Simulation summary

The Ba_Hf–N_O complex in monoclinic HfO2 was studied in PBE0 (remark: Ba_Hf–N_O(0) has rearranged away from the named sites; the host may rearrange around Ba_Hf–N_O(0)), where its metastable ε(+1/0) − E_v equals 2.37 eV and its metastable ε(0/-1) − E_v equals 2.33 eV.